Simulation summary

Nb₃Re₃Si₂P (space group P6̄2m) by PBE → net magnetization 0.00 μB per atom
SrPt₂Ge₂ (space group P4/nmm) by r²SCAN+rVV10 → net magnetization 0.00 μB per atom
LaNi₄Zn (space group P6̄m2) by r2SCAN → net magnetization 0.00 μB per atom
SrIr₂As₂ (space group I4/mmm) by r2SCAN → net magnetization 0.00 μB per atom